PET-OMat-S (machine-learned potential) predicts that Pb5SnS4Se2 [P-3m1] has a Hill shear modulus of 25.21 GPa, a modulus of elasticity (Hill average) of 64.50 GPa, a C11 of 79.95 GPa, a C12 of 26.55 GPa, a C13 of 38.89 GPa and a C33 of 69.89 GPa.
PET-OMat-S (machine-learned potential) predicts that monoclinic Pd3Se4 [C2/m] has a Hill shear modulus of 22.75 GPa, a modulus of elasticity (Hill average) of 61.39 GPa, a Voigt-Reuss-Hill Poisson ratio ν_VRH of 0.349, a polycrystalline P-wave velocity of 3.612 km s⁻¹, a polycrystalline transverse sound velocity of 1.739 km s⁻¹ and a Debye temperature derived from elastic moduli of 214.3 K.
PET-OMat-S (machine-learned potential) gives orthorhombic Sc7Sn2Te2 [Imm2] a Hill shear modulus of 29.85 GPa, a modulus of elasticity (Hill average) of 78.03 GPa, a largest normal-mode wavenumber at the simulation cell's Brillouin-zone center of 256.4 cm^-1, a Voigt-Reuss-Hill Poisson ratio ν_VRH of 0.307, a polycrystalline P-wave velocity of 4.628 km s⁻¹ and a polycrystalline transverse sound velocity of 2.442 km s⁻¹.
MACE-MPA-0 (machine-learned potential) gives tetragonal TiCo3Al2 [P4/mmm] a Hill shear modulus of 87.43 GPa, a modulus of elasticity (Hill average) of 224.5 GPa, a C11 of 236.9 GPa, a C12 of 143.3 GPa, a C13 of 129.3 GPa and a C33 of 282.2 GPa.
SevenNet-l3i5 (machine-learned potential) predicts that orthorhombic BaCa2Ni3Sn3Ge6 [Fmm2] has a Hill shear modulus of 17.05 GPa, a modulus of elasticity (Hill average) of 47.18 GPa, a largest normal-mode wavenumber at the simulation cell's Brillouin-zone center of 243.7 cm^-1, an excess enthalpy over a mechanical mixture of I4mm BaNiSnGe2 and I4mm CaNiSnGe2 of 1.394 meV per atom, a Voigt-Reuss-Hill Poisson ratio ν_VRH of 0.384 and a polycrystalline P-wave velocity of 3.818 km s⁻¹.
PET-OMAD-S (machine-learned potential) gives In3Bi3Se8 [R-3m] a Hill shear modulus of 10.91 GPa, a modulus of elasticity (Hill average) of 30.41 GPa, a C11 of 67.02 GPa, a C12 of 43.11 GPa, a C13 of 39.90 GPa and a C33 of 53.44 GPa.
PET-MAD-S 1.6 (machine-learned potential) predicts that hexagonal Zr3Ti3Sn2Si [P-62m] has a Hill shear modulus of 52.36 GPa, a modulus of elasticity (Hill average) of 133.3 GPa, a C11 of 159.7 GPa, a C12 of 67.67 GPa, a C13 of 71.59 GPa and a C33 of 142.6 GPa.
MACE-MPA-0 (machine-learned potential) gives orthorhombic Sc4Cu3Ag3 [Amm2] a Hill shear modulus of 35.99 GPa, a modulus of elasticity (Hill average) of 94.13 GPa, a largest normal-mode wavenumber at the simulation cell's Brillouin-zone center of 205.8 cm^-1, an excess enthalpy over a mechanical mixture of I4/mmm Sc2Ag3 and I4/mmm Sc2Cu3 of 32.07 meV per atom, a Voigt-Reuss-Hill Poisson ratio ν_VRH of 0.308 and a polycrystalline P-wave velocity of 4.492 km s⁻¹.
rVV10 gives Bi2IBr5 [P1] a Hill shear modulus of 6.20 GPa, a modulus of elasticity (Hill average) of 16.09 GPa, a largest normal-mode wavenumber at the simulation cell's Brillouin-zone center of 154.2 cm^-1, an excess enthalpy over a mechanical mixture of R-3 BiBr3 and R-3 BiI3 of 2.791 meV per atom and a Voigt-Reuss-Hill Poisson ratio ν_VRH of 0.298.
PET-OMAD-S (machine-learned potential) gives monoclinic ordered In0.25Al0.25Ga0.5P0.75Sb0.25 [Pm] a Hill shear modulus of 32.50 GPa, a modulus of elasticity (Hill average) of 83.72 GPa, a largest normal-mode wavenumber at the simulation cell's Brillouin-zone center of 420.9 cm^-1, an excess enthalpy over a mechanical mixture of R3m InAl3P3Sb and R3m InGa3P3Sb of 6.076 meV per atom, a Voigt-Reuss-Hill Poisson ratio ν_VRH of 0.288 and an empirical Vickers hardness estimate of 4.907 GPa.
PET-OMat-S (machine-learned potential) predicts that LuScNi2Ga4 [Amm2] has a Hill shear modulus of 53.25 GPa, a modulus of elasticity (Hill average) of 135.7 GPa, a largest normal-mode wavenumber at the simulation cell's Brillouin-zone center of 235.1 cm^-1, an excess enthalpy over a mechanical mixture of Cmcm ScNiGa2 and Cmcm LuNiGa2 of 2.162 meV per atom, a Voigt-Reuss-Hill Poisson ratio ν_VRH of 0.274 and a polycrystalline P-wave velocity of 4.654 km s⁻¹.
BEEF-vdW predicts that BaSrZnSeO6 [F-43m] has a Hill shear modulus of 56.32 GPa, a modulus of elasticity (Hill average) of 145.0 GPa, a largest normal-mode wavenumber at the simulation cell's Brillouin-zone center of 610.6 cm^-1, a Voigt-Reuss-Hill Poisson ratio ν_VRH of 0.287, a polycrystalline P-wave velocity of 5.589 km s⁻¹ and a polycrystalline transverse sound velocity of 3.054 km s⁻¹.
EAM (force field) predicts that Ta6Al7 [R-3m] has a Hill shear modulus of 33.71 GPa, a modulus of elasticity (Hill average) of 92.86 GPa, a C11 of 174.3 GPa, a C12 of 105.3 GPa, a C13 of 100.0 GPa and a C33 of 174.9 GPa.
MACE-MPA-0 (machine-learned potential) predicts that monoclinic ordered ScZrFeSi0.5Ge1.5 [Cm] has a Hill shear modulus of 67.30 GPa, a modulus of elasticity (Hill average) of 170.2 GPa, a largest normal-mode wavenumber at the simulation cell's Brillouin-zone center of 404.2 cm^-1, an excess enthalpy over a mechanical mixture of C2/m ScZrFeGe2 and C2/m ScZrFeSi2 of -12.34 meV per atom, a Voigt-Reuss-Hill Poisson ratio ν_VRH of 0.265 and a polycrystalline P-wave velocity of 5.811 km s⁻¹.
PET-OMat-S (machine-learned potential) gives SrIrCoO6 [P312] a Hill shear modulus of 40.81 GPa, a modulus of elasticity (Hill average) of 107.0 GPa, a C11 of 198.5 GPa, a C12 of 101.4 GPa, a C13 of 52.31 GPa and a C33 of 104.7 GPa.
PET-OMat-S (machine-learned potential) predicts that trigonal Li9Mg2CoO3 [P-3m1] has a Hill shear modulus of 19.91 GPa, a modulus of elasticity (Hill average) of 51.13 GPa, a largest normal-mode wavenumber at the simulation cell's Brillouin-zone center of 472.2 cm^-1, a Voigt-Reuss-Hill Poisson ratio ν_VRH of 0.284, a polycrystalline P-wave velocity of 6.026 km s⁻¹ and a polycrystalline transverse sound velocity of 3.309 km s⁻¹.